DFT results

## CdTe (F-43m) with P on 6.25% of the Te sites (9.0×10²⁰ cm⁻³), periodic array of neutral dopants, at the undoped r2SCAN+rVV10 lattice, no spin-orbit coupling
r²SCAN results
remark: not checked against measurements
band velocity relative to the undoped band's (corrected for the array's band folding, at the Fermi surface): 0.99
spectral weight kept by the unfolded band (at the Fermi surface): 89 %
share of the band on P (at the Fermi surface): 8.3 %
share of the band on the replaced atom before doping (at the Fermi surface): 5.2 %

## SiGe (F-43m) with S on 1.56% of the Si sites (3.7×10²⁰ cm⁻³), ordered alloy, periodic array of neutral dopants, at the undoped r2SCAN lattice, site symmetry -43m, no spin-orbit coupling
TASK on r2SCAN geometries results
remark: not checked against measurements; another form is close in energy, and other methods may prefer it; its carriers are neither clearly free nor bound
band velocity relative to the undoped band's (corrected for the array's band folding, conduction band, at the level that one electron per dopant would reach): 0.94
spectral weight kept by the unfolded band (conduction band, at the level that one electron per dopant would reach): 71 %
share of the band on S (conduction band, at the level that one electron per dopant would reach): 4.8 %
share of the band on the replaced atom before doping (conduction band, at the level that one electron per dopant would reach): 0.7 %